Relaxed structures from a DFT study of these cases:
- an N vacancy with added O near the interface of SiO2 on GaN(1-100)
- an N vacancy near the interface of SiO2 on GaN(1-100)

They can include metastable forms and reference structures, such as a clean host or a free molecule. Learned potentials proposed many of the starting structures, and made any amorphous part.

A periodic cell (Ga80H4N79O71Si35, charge -1), relaxed in r2SCAN:
269
Lattice="12.7344 0 0 0 10.3688 0 -0.7418 0.9081 25.2844" pbc="T T T"
N 10.887 4.711 0.416
Ga 10.905 2.737 0.583
N 4.573 4.858 0.621
Ga 10.931 7.942 0.632
Ga 1.393 8.054 0.606
N 10.853 9.896 0.623
N 1.468 10.044 0.585
Ga 1.404 2.807 0.669
N 7.707 4.623 0.689
N 1.394 4.761 0.656
Ga 7.738 8.027 0.664
Ga 4.595 2.901 0.791
Ga 4.551 8.078 0.792
N 4.625 10.032 0.806
Ga 7.734 2.712 0.933
N 7.7 9.997 0.878
Ga 12.521 0.248 1.48
Ga 9.331 5.374 1.541
Ga 12.481 5.434 1.465
N 12.513 2.199 1.556
Ga 6.168 5.442 1.648
Ga 2.966 5.494 1.588
N 9.336 7.322 1.6
N 12.544 7.386 1.57
Ga 9.347 0.221 1.703
Ga 2.989 0.298 1.678
N 2.983 2.249 1.665
N 9.406 2.166 1.711
N 2.924 7.436 1.659
N 6.163 7.385 1.659
Ga 6.152 0.281 1.818
N 6.113 2.22 1.817
N 12.502 4.797 3.335
Ga 12.51 2.835 3.402
N 2.971 4.823 3.421
N 9.341 4.785 3.405
Ga 9.34 7.983 3.441
Ga 12.526 8.019 3.407
N 12.525 9.983 3.352
Ga 9.369 2.834 3.509
Ga 2.967 2.869 3.49
N 6.151 4.814 3.481
Ga 2.945 8.039 3.489
Ga 6.161 8.014 3.499
N 9.346 9.94 3.5
N 2.968 9.997 3.479
Ga 6.15 2.866 3.595
N 6.149 9.963 3.585
Ga 1.351 5.442 4.33
Ga 10.94 5.43 4.334
N 10.944 7.378 4.348
Ga 7.768 0.241 4.439
Ga 10.958 0.236 4.359
Ga 1.351 0.263 4.352
Ga 4.543 0.264 4.44
N 1.356 2.218 4.359
N 4.537 2.218 4.44
N 7.773 2.2 4.432
N 10.96 2.192 4.39
Ga 7.764 5.435 4.387
Ga 4.547 5.457 4.395
N 1.355 7.393 4.379
N 4.548 7.401 4.394
N 7.756 7.379 4.398
Ga 1.362 2.849 6.205
Ga 10.934 2.841 6.223
N 1.363 4.803 6.175
N 4.56 4.809 6.227
N 7.755 4.797 6.222
N 10.927 4.794 6.179
Ga 1.373 8.029 6.219
Ga 4.56 8.031 6.24
Ga 7.744 8.022 6.244
Ga 10.929 8.019 6.192
N 1.367 9.986 6.184
N 4.551 9.982 6.246
N 10.938 9.974 6.191
Ga 7.763 2.845 6.264
Ga 4.554 2.857 6.264
N 7.751 9.974 6.253
Ga 2.951 0.256 7.135
N 2.95 2.21 7.125
N 12.516 2.203 7.129
Ga 2.95 5.448 7.133
Ga 12.51 5.434 7.129
N 2.969 7.397 7.137
N 9.346 7.383 7.12
N 12.513 7.383 7.11
Ga 9.355 10.616 7.142
Ga 12.518 10.617 7.126
N 6.16 2.209 7.154
N 9.353 2.203 7.165
Ga 6.161 5.442 7.158
Ga 9.351 5.433 7.151
N 6.146 7.393 7.167
Ga 6.148 10.619 7.156
Ga -0.232 8.008 8.949
N -0.219 9.971 8.944
Ga 9.339 2.844 9.015
Ga -0.233 2.852 8.962
Ga 2.967 2.854 8.956
Ga 6.164 2.855 8.993
N -0.231 4.798 8.966
N 2.954 4.803 8.961
N 6.166 4.808 8.993
N 9.345 4.789 8.987
Ga 2.982 8.041 8.997
Ga 6.136 8.025 9.03
Ga 9.343 8.023 8.966
N 2.962 9.989 8.951
N 6.141 9.976 8.969
N 9.339 9.983 8.962
N 1.366 2.213 9.832
N 1.399 7.385 9.833
N 4.565 2.192 9.855
N 7.74 2.224 9.946
N 10.933 2.208 9.919
Ga 7.77 5.422 9.945
Ga 1.357 5.454 9.903
Ga 4.547 5.455 9.891
N 7.76 7.373 9.875
N 10.91 7.359 9.862
Ga 1.375 10.625 9.872
Ga 4.545 10.597 9.905
Ga 7.732 10.632 9.869
Ga 10.938 10.616 9.885
Ga 10.929 5.418 9.952
N 4.538 7.404 9.987
Ga 1.386 2.856 11.638
Ga 0.921 8.105 11.612
Ga 4.552 2.859 11.661
N 1.349 4.846 11.738
N 4.553 4.811 11.689
Ga 7.824 8.04 11.681
Ga 11.124 8.016 11.732
N 1.392 9.986 11.669
N 4.536 9.953 11.713
N 7.714 9.986 11.659
N 10.914 9.995 11.691
Ga 10.95 2.822 11.774
Ga 7.723 2.868 11.812
N 7.81 4.811 11.808
N 10.924 4.771 11.803
Ga 4.542 8.012 11.901
N 2.962 2.205 12.506
N -0.152 2.082 12.607
N 9.335 2.167 12.637
N 6.278 7.351 12.634
Ga 9.315 10.603 12.564
N 6.103 2.156 12.712
Ga 6.151 5.407 12.652
Ga 2.976 5.461 12.715
N 9.424 7.479 12.686
Ga -0.213 10.464 12.669
Ga 2.943 10.562 12.684
Ga 6.129 10.551 12.654
Ga 9.395 5.496 12.829
Ga -0.216 5.207 12.86
N 3.245 7.314 13.222
H 9.359 2.437 13.622
O 12.098 6.829 13.553
O -0.231 9.355 14.149
Si 2.905 2.821 14.152
O 2.817 4.404 14.166
O 5.979 4.434 14.182
O 6.084 9.561 14.189
O 9.15 9.848 14.18
H 2.859 10.233 14.16
Si 0.069 2.593 14.263
Si 5.775 2.858 14.314
O -0.218 4.153 14.34
Si 6.387 7.989 14.281
Si 9.235 8.255 14.304
O 9.437 5.074 14.614
Si 12.03 7.932 14.735
O 1.557 2.173 14.785
O 4.301 2.348 14.81
Si 3.702 7.454 14.932
O 7.847 7.653 14.901
O 11.733 1.697 15.085
O 5.298 7.108 15.079
O 10.481 7.913 15.248
O 6.725 2.215 15.421
O 3.708 8.916 15.719
O 2.894 6.453 15.932
O 0.1 7.365 15.997
Si 9.401 4.689 16.169
O 10.349 3.41 16.451
Si 11.368 2.2 16.573
O 7.937 4.173 16.623
Si 7.278 2.729 16.842
O 8.217 1.475 17.179
O -0.003 2.709 17.27
O 9.809 5.784 17.297
Si 3.926 9.19 17.306
O 10.767 0.985 17.446
Si 2.828 6.459 17.557
Si 0.118 7.63 17.581
O 0.39 9.225 17.7
O 2.823 10.327 17.678
O 3.677 7.756 18.036
O 5.313 9.669 18.03
O 6.253 2.943 18.062
O 1.311 6.655 18.099
Si 9.342 1.05 18.209
O 3.478 5.139 18.234
O 11.518 7.332 18.424
Si 1.479 10.057 18.535
Si 10.16 6.505 18.691
Si 0.425 2.558 18.815
O 9.021 9.986 18.804
O 0.886 1.05 19.12
O 1.608 3.572 19.092
O 8.924 7.45 19.146
O 9.399 2.21 19.344
O 4.106 2.775 19.38
Si 3.1 4.034 19.36
Si 5.701 2.552 19.517
Si 5.652 9.848 19.629
O 1.866 9.082 19.736
O 11.933 2.956 19.77
Si 8.564 8.856 19.841
O 6.047 1.026 19.883
O 10.436 5.551 19.994
O 6.955 8.968 20.073
Si 10.594 2.366 20.43
O 4.355 9.534 20.575
O 6.333 3.439 20.729
O 10.924 0.873 20.925
O 3.151 4.631 20.856
O 3.274 7.208 20.888
Si 2.944 8.772 20.867
O 8.158 5.293 21.189
O 5.475 5.857 21.222
O 9.452 9.054 21.205
Si 9.755 5.024 21.365
O 10.072 3.438 21.517
Si 6.662 4.792 21.543
Si 3.874 5.885 21.528
O 12.083 8.963 21.779
Si 10.734 9.883 21.779
O 2.097 9.12 22.193
O 10.35 5.714 22.74
Si 0.601 9.274 22.798
O 3.479 5.814 23.109
O 0.328 10.865 23.106
O 6.647 4.684 23.169
O 10.535 10.427 23.285
O 2.637 0.921 23.823
O 8.219 11.058 23.797
O 8.263 6.594 23.923
O 5.435 11.101 23.865
Si 9.869 6.458 24.105
O 5.63 6.848 24.126
Si 1.099 1.298 24.246
Si 6.885 5.861 24.244
O 0.542 8.418 24.163
Si 9.754 1.042 24.263
O 0.781 2.861 24.348
O 10.426 7.926 24.348
O 10.103 2.606 24.351
Si 4.038 6.647 24.363
H 7.055 8.749 24.439
Si 6.871 1.188 24.524
Si 4.038 1.327 24.484
O 4.087 2.923 24.529
O 3.477 8.128 24.506
O 6.979 2.76 24.649
H 0.683 6.016 24.977

A periodic cell (Ga80H4N79O71Si35, net moment 1 μB), relaxed in r2SCAN:
269
Lattice="12.7344 0 0 0 10.3688 0 -0.7418 0.9081 25.2844" pbc="T T T"
N 10.895 4.709 0.417
Ga 10.911 2.736 0.588
N 4.577 4.849 0.621
Ga 10.938 7.942 0.641
Ga 1.398 8.05 0.604
N 10.858 9.895 0.635
N 1.47 10.04 0.592
Ga 1.409 2.802 0.676
N 7.715 4.619 0.692
N 1.399 4.755 0.662
Ga 7.747 8.024 0.68
Ga 4.599 2.892 0.794
Ga 4.556 8.068 0.795
N 4.628 10.023 0.818
Ga 7.739 2.708 0.938
N 7.705 9.992 0.892
Ga 12.526 0.245 1.487
Ga 9.34 5.371 1.542
Ga 12.486 5.431 1.467
N 12.518 2.195 1.566
Ga 6.174 5.435 1.646
Ga 2.972 5.488 1.588
N 9.347 7.319 1.618
N 12.552 7.383 1.581
Ga 9.354 0.218 1.714
Ga 2.992 0.291 1.683
N 2.987 2.242 1.675
N 9.412 2.163 1.719
N 2.926 7.429 1.666
N 6.169 7.379 1.671
Ga 6.156 0.275 1.827
N 6.118 2.214 1.825
N 12.51 4.793 3.344
Ga 12.517 2.831 3.407
N 2.977 4.819 3.428
N 9.353 4.782 3.414
Ga 12.536 8.015 3.416
N 12.533 9.979 3.365
Ga 9.379 2.83 3.514
Ga 2.973 2.864 3.495
N 6.16 4.81 3.487
Ga 2.949 8.034 3.494
Ga 6.171 8.009 3.509
Ga 9.357 7.979 3.456
N 9.358 9.936 3.516
N 2.973 9.991 3.491
Ga 6.157 2.862 3.599
N 6.159 9.957 3.6
Ga 1.357 5.439 4.333
Ga 10.951 5.427 4.341
Ga 7.779 0.237 4.446
Ga 10.969 0.232 4.372
Ga 1.358 0.259 4.361
Ga 4.55 0.259 4.444
N 1.362 2.215 4.371
N 4.544 2.213 4.448
N 7.782 2.196 4.442
N 10.968 2.188 4.404
Ga 7.775 5.431 4.386
Ga 4.555 5.452 4.393
N 1.36 7.389 4.402
N 4.554 7.397 4.405
N 7.772 7.375 4.416
N 10.961 7.377 4.381
Ga 1.367 2.847 6.21
Ga 10.947 2.838 6.23
N 1.368 4.803 6.187
N 4.568 4.806 6.232
N 7.769 4.795 6.229
N 10.941 4.794 6.194
Ga 1.376 8.027 6.239
Ga 4.566 8.03 6.242
Ga 10.959 8.017 6.224
N 1.373 9.984 6.203
N 10.955 9.971 6.214
Ga 7.775 2.841 6.266
Ga 4.561 2.854 6.264
Ga 7.769 8.019 6.254
N 4.559 9.98 6.258
N 7.769 9.971 6.269
Ga 2.959 0.257 7.14
N -0.21 2.2 7.149
N 2.957 2.21 7.134
Ga 2.958 5.444 7.129
Ga 6.172 5.439 7.148
Ga 12.521 5.438 7.142
Ga -0.202 10.614 7.147
N 6.17 2.208 7.158
N 9.364 2.2 7.181
Ga 9.364 5.428 7.152
N -0.201 7.389 7.19
N 2.975 7.394 7.157
N 6.16 7.389 7.163
N 9.374 7.381 7.162
Ga 6.16 10.619 7.151
Ga 9.372 10.613 7.154
Ga -0.222 2.846 8.973
Ga 9.349 2.841 9.02
Ga 2.97 2.854 8.956
Ga 6.172 2.855 8.987
N -0.223 4.8 8.987
N 2.96 4.806 8.966
N 6.176 4.808 8.991
N 9.357 4.792 8.998
Ga -0.172 8.025 9.044
Ga 2.991 8.043 9
Ga 6.157 8.029 9.003
Ga 9.377 8.022 8.994
N -0.201 9.974 8.982
N 2.971 9.989 8.964
N 6.155 9.978 8.972
N 9.361 9.977 8.989
N 1.376 2.203 9.845
N 4.572 2.201 9.857
N 7.746 2.224 9.95
N 10.94 2.198 9.941
Ga 7.773 5.418 9.939
Ga 1.371 5.468 9.9
Ga 4.559 5.458 9.873
N 7.774 7.371 9.877
Ga 1.393 10.61 9.902
Ga 4.558 10.61 9.893
Ga 7.741 10.636 9.868
Ga 10.955 10.608 9.908
Ga 10.934 5.409 9.957
N 1.44 7.405 9.96
N 4.562 7.409 9.97
N 10.964 7.366 9.979
Ga 1.377 2.866 11.634
Ga 4.555 2.869 11.655
N 4.549 4.823 11.678
N 1.334 4.851 11.729
Ga 7.757 8.05 11.665
N 10.945 9.941 11.734
N 1.423 9.987 11.719
N 4.541 9.977 11.71
N 7.716 9.994 11.666
Ga 10.943 2.832 11.781
Ga 7.715 2.853 11.811
N 7.785 4.795 11.803
N 10.889 4.784 11.809
Ga 4.583 8.042 11.845
Ga 10.89 8.005 11.796
Ga 1.466 8.047 11.9
N 2.959 2.249 12.516
N -0.158 2.109 12.612
N 9.335 2.156 12.642
N 6.242 7.348 12.628
Ga 9.315 10.597 12.587
N 6.092 2.162 12.717
Ga 2.971 5.446 12.666
Ga 6.136 5.398 12.652
N 9.282 7.453 12.718
Ga -0.18 10.488 12.683
Ga 2.98 10.637 12.708
Ga 6.132 10.567 12.66
Ga -0.245 5.279 12.789
Ga 9.332 5.462 12.834
N 3.163 7.378 13.124
O 12.022 7.085 13.223
H 9.361 2.421 13.63
Si 2.899 2.876 14.161
O 5.992 4.434 14.185
O 2.851 4.462 14.159
O -0.24 9.447 14.203
O 6.043 9.558 14.182
O 9.086 9.834 14.193
H 2.899 10.291 14.18
Si 0.047 2.688 14.254
Si 5.766 2.86 14.324
O -0.218 4.264 14.291
Si 6.328 7.987 14.275
Si 9.139 8.242 14.324
O 9.461 5.081 14.612
Si 11.981 8.002 14.651
O 1.531 2.268 14.785
O 4.282 2.38 14.82
Si 3.625 7.492 14.898
O 7.765 7.644 14.948
O 5.2 7.085 14.995
O 11.692 1.806 15.061
O 10.449 7.886 15.174
O 6.694 2.178 15.421
O 3.669 8.932 15.693
O 0.044 7.284 15.838
O 2.814 6.473 15.857
Si 9.374 4.699 16.172
O 10.353 3.461 16.51
O 7.906 4.155 16.55
Si 11.358 2.235 16.583
Si 7.274 2.711 16.828
O 8.235 1.472 17.148
O 0.003 2.714 17.262
O 9.71 5.819 17.287
Si 3.895 9.173 17.295
O 10.765 0.992 17.42
Si 0.082 7.569 17.445
Si 2.78 6.421 17.491
O 0.424 9.15 17.55
O 2.803 10.311 17.679
O 1.245 6.577 17.983
O 3.623 7.718 17.977
O 5.293 9.629 18.001
O 6.283 2.948 18.065
Si 9.345 1.057 18.202
O 3.423 5.096 18.157
O 11.485 7.327 18.305
Si 1.434 9.989 18.483
Si 10.13 6.525 18.671
Si 0.416 2.505 18.808
O 9.007 10.005 18.81
O 0.787 0.961 19.061
O 1.637 3.463 19.101
O 8.917 7.48 19.148
O 9.405 2.229 19.322
Si 3.099 4.018 19.335
O 4.14 2.793 19.378
Si 5.727 2.553 19.519
Si 5.627 9.843 19.603
O 1.81 9.004 19.682
O 6.046 1.014 19.847
O 11.939 2.938 19.765
Si 8.541 8.876 19.849
O 10.441 5.583 19.972
O 6.926 8.966 20.06
Si 10.587 2.376 20.425
O 4.299 9.559 20.512
O 6.372 3.42 20.736
O 3.13 4.663 20.808
Si 2.905 8.768 20.827
O 10.889 0.884 20.935
O 3.295 7.222 20.884
O 8.162 5.313 21.173
O 5.476 5.831 21.21
O 9.42 9.071 21.216
Si 9.76 5.051 21.35
O 10.075 3.464 21.498
Si 6.678 4.787 21.54
Si 3.876 5.886 21.514
O 12.06 8.972 21.777
Si 10.711 9.892 21.787
O 2.066 9.138 22.148
O 10.355 5.735 22.728
Si 0.584 9.284 22.789
O 3.483 5.808 23.096
O 0.321 10.874 23.107
O 6.671 4.681 23.165
O 10.533 10.425 23.298
O 2.637 0.901 23.834
O 8.22 11.055 23.81
O 8.271 6.598 23.931
O 5.437 11.088 23.878
Si 9.877 6.462 24.104
O 5.633 6.836 24.125
Si 6.895 5.858 24.245
O 0.548 8.427 24.156
Si 9.754 1.041 24.274
Si 1.101 1.294 24.251
O 10.104 2.606 24.357
O 0.791 2.858 24.357
Si 4.04 6.637 24.357
O 10.436 7.927 24.359
Si 6.871 1.183 24.535
Si 4.038 1.314 24.492
O 4.084 2.91 24.535
O 3.477 8.117 24.51
H 7.064 8.736 24.457
O 6.97 2.755 24.657
H 0.688 6.006 24.982

A periodic cell (Ga80H4N79O71Si35, charge -1), relaxed in r2SCAN:
269
Lattice="12.7344 0 0 0 10.3688 0 -0.7418 0.9081 25.2844" pbc="T T T"
N 10.885 4.717 0.404
Ga 10.9 2.743 0.579
N 4.568 4.861 0.625
Ga 10.926 7.947 0.63
Ga 1.388 8.057 0.606
N 10.849 9.902 0.622
N 1.464 10.048 0.583
Ga 1.399 2.811 0.668
N 7.704 4.628 0.688
N 1.391 4.764 0.653
Ga 7.729 8.032 0.666
Ga 4.59 2.904 0.791
Ga 4.544 8.083 0.792
N 4.619 10.037 0.805
Ga 7.728 2.715 0.93
N 7.693 10.001 0.879
Ga 12.516 0.252 1.479
Ga 9.329 5.379 1.535
Ga 12.476 5.437 1.46
N 12.507 2.203 1.554
Ga 6.163 5.445 1.649
Ga 2.96 5.497 1.588
N 9.33 7.326 1.594
N 12.54 7.39 1.568
Ga 9.342 0.226 1.701
Ga 2.984 0.301 1.679
N 9.401 2.171 1.707
N 2.977 2.251 1.664
N 2.918 7.439 1.659
N 6.153 7.388 1.659
Ga 6.145 0.285 1.819
N 6.108 2.224 1.816
N 12.495 4.799 3.331
Ga 12.502 2.837 3.4
N 2.962 4.823 3.42
N 9.333 4.788 3.401
Ga 9.329 7.985 3.436
Ga 12.52 8.021 3.405
N 12.519 9.986 3.35
Ga 9.361 2.837 3.506
Ga 2.959 2.869 3.49
N 6.139 4.815 3.48
Ga 2.935 8.041 3.488
Ga 6.141 8.016 3.499
N 9.335 9.943 3.498
N 2.96 9.998 3.479
Ga 6.139 2.868 3.595
N 6.134 9.964 3.585
Ga 1.343 5.442 4.329
Ga 10.932 5.433 4.329
N 10.936 7.381 4.339
Ga 7.753 0.244 4.434
Ga 10.949 0.238 4.355
Ga 1.345 0.263 4.354
Ga 4.531 0.262 4.448
N 1.349 2.218 4.358
N 4.528 2.216 4.442
N 7.763 2.202 4.428
N 10.952 2.195 4.386
Ga 7.754 5.436 4.382
Ga 4.536 5.457 4.396
N 1.348 7.393 4.38
N 4.531 7.402 4.404
N 7.739 7.379 4.382
Ga 1.355 2.846 6.205
Ga 10.926 2.844 6.219
N 1.357 4.8 6.172
N 4.546 4.805 6.225
N 7.74 4.797 6.216
N 10.918 4.797 6.174
Ga 1.366 8.027 6.221
Ga 7.714 8.024 6.222
Ga 10.918 8.021 6.181
N 1.36 9.984 6.186
N 7.729 9.976 6.246
N 10.927 9.977 6.186
Ga 7.747 2.846 6.26
Ga 4.541 2.852 6.267
Ga 4.53 8.027 6.257
N 4.534 9.978 6.256
Ga 9.336 0.255 7.124
N 2.939 2.199 7.13
N 12.507 2.203 7.126
Ga 2.94 5.443 7.138
Ga 9.338 5.437 7.139
Ga 12.504 5.434 7.122
N 9.317 7.384 7.072
N 12.506 7.382 7.098
Ga 12.51 10.618 7.121
N 6.148 2.205 7.155
N 9.341 2.209 7.157
Ga 6.146 5.438 7.155
N 2.943 7.394 7.179
N 6.124 7.39 7.161
Ga 2.938 10.613 7.156
Ga 6.132 10.616 7.164
Ga -0.247 8.009 8.933
Ga 9.295 8.035 8.901
N -0.235 9.972 8.937
N 9.316 9.994 8.941
Ga 2.957 2.835 8.963
Ga 6.149 2.846 8.996
Ga -0.234 2.853 8.959
Ga 9.323 2.856 9.005
N -0.233 4.798 8.96
N 2.952 4.789 8.96
N 6.154 4.8 8.987
N 9.336 4.797 8.979
Ga 6.101 8.019 9.024
N 2.947 9.969 8.977
N 6.126 9.971 8.981
Ga 2.942 8.02 9.065
N 10.856 7.369 9.746
N 1.355 2.181 9.835
N 7.733 7.375 9.841
Ga 10.914 10.654 9.847
N 4.555 2.174 9.864
N 7.731 2.222 9.944
N 10.921 2.242 9.909
Ga 1.359 5.435 9.901
Ga 4.54 5.438 9.903
Ga 7.756 5.423 9.93
Ga 10.925 5.441 9.93
N 1.336 7.368 9.918
Ga 1.354 10.585 9.898
Ga 4.534 10.578 9.931
Ga 7.724 10.633 9.875
N 4.526 7.387 10.016
Ga 1.402 2.844 11.632
Ga 7.822 8.042 11.639
Ga 11.035 8.089 11.562
N 10.877 10.065 11.645
Ga 4.546 2.833 11.674
N 1.409 4.814 11.716
N 4.572 4.783 11.695
Ga 0.721 8.05 11.697
N 1.349 9.909 11.694
N 4.538 9.928 11.748
N 7.725 9.992 11.675
Ga 7.714 2.857 11.81
Ga 10.954 2.852 11.769
N 7.812 4.796 11.788
N 10.977 4.823 11.809
Ga 4.589 7.988 11.943
N 2.954 2.155 12.511
N -0.158 2.11 12.599
N 9.336 2.192 12.649
N 9.439 7.444 12.551
Ga -0.246 10.504 12.638
Ga 9.316 10.623 12.589
N 6.102 2.141 12.725
Ga 6.163 5.396 12.658
Ga 3.014 5.461 12.747
N 6.344 7.337 12.655
Ga 2.913 10.499 12.707
Ga 6.133 10.537 12.676
Ga -0.121 5.24 12.834
Ga 9.393 5.471 12.783
N 3.422 7.254 13.301
O 0.361 6.935 13.469
H 9.358 2.495 13.625
O -0.134 9.435 14.139
Si 2.889 2.792 14.15
O 2.798 4.374 14.165
O 5.966 4.423 14.186
Si 9.424 8.161 14.173
O 6.248 9.551 14.211
O 9.416 9.76 14.17
H 2.843 10.196 14.191
Si 0.049 2.633 14.253
Si 5.761 2.846 14.323
O -0.243 4.199 14.319
Si 6.543 7.975 14.301
O 9.419 5.011 14.566
Si -0.369 7.923 14.601
O 1.524 2.18 14.782
O 4.288 2.329 14.813
O 10.782 7.58 14.817
O 8.04 7.626 14.852
Si 3.873 7.41 14.981
O 11.697 1.756 15.072
O 5.484 7.12 15.164
O 6.702 2.208 15.44
O 3.826 8.891 15.738
O 3.057 6.412 15.98
O 0.242 7.434 15.991
Si 9.386 4.7 16.143
O 10.362 3.458 16.497
Si 11.371 2.234 16.576
O 7.928 4.177 16.608
Si 7.278 2.732 16.848
O 8.243 1.494 17.167
O 9.77 5.844 17.233
O 0.013 2.723 17.26
Si 3.981 9.195 17.323
O 10.783 1.006 17.441
Si 2.912 6.463 17.596
Si 0.183 7.637 17.579
O 2.843 10.314 17.646
O 0.395 9.235 17.756
O 6.273 2.932 18.086
O 1.379 6.667 18.099
O 3.735 7.774 18.08
O 5.345 9.703 18.066
Si 9.361 1.074 18.207
O 3.552 5.155 18.304
O 11.561 7.28 18.361
Si 1.516 10.072 18.537
Si 10.172 6.51 18.646
Si 0.454 2.577 18.802
O 9.031 10.016 18.808
O 0.938 1.078 19.107
O 1.636 3.6 19.06
O 8.969 7.484 19.121
O 9.426 2.235 19.34
O 4.12 2.758 19.404
Si 3.127 4.028 19.387
Si 5.717 2.545 19.542
O 1.919 9.119 19.748
Si 5.683 9.849 19.666
O 11.966 2.967 19.768
Si 8.594 8.873 19.838
O 6.071 1.027 19.932
O 10.426 5.547 19.948
O 6.989 8.965 20.088
Si 10.621 2.385 20.425
O 4.399 9.51 20.619
O 6.345 3.445 20.743
O 10.945 0.892 20.925
O 3.153 4.605 20.892
O 3.262 7.194 20.892
Si 2.972 8.767 20.886
O 8.159 5.31 21.174
O 5.471 5.858 21.232
O 9.48 9.066 21.2
Si 9.758 5.043 21.34
O 10.094 3.462 21.507
Si 6.669 4.804 21.545
Si 3.869 5.876 21.542
O -0.634 8.972 21.774
Si 10.756 9.9 21.777
O 2.113 9.113 22.206
O 10.346 5.745 22.713
Si 0.615 9.275 22.799
O 3.471 5.814 23.121
O 0.335 10.865 23.103
O 6.665 4.691 23.169
O 10.542 10.439 23.283
O 2.636 0.928 23.823
O 8.217 11.058 23.798
O 8.261 6.61 23.924
O 5.432 11.104 23.864
Si 9.868 6.471 24.092
O 5.625 6.848 24.124
Si 1.098 1.303 24.246
Si 6.886 5.87 24.245
O 0.543 8.419 24.164
Si 9.752 1.047 24.261
O 10.097 2.612 24.347
O 0.776 2.865 24.346
O 10.427 7.937 24.343
Si 4.035 6.651 24.369
H 7.038 8.755 24.441
Si 6.868 1.19 24.524
Si 4.036 1.333 24.484
O 4.087 2.928 24.529
O 3.474 8.132 24.507
O 6.975 2.761 24.647
H 0.681 6.019 24.975
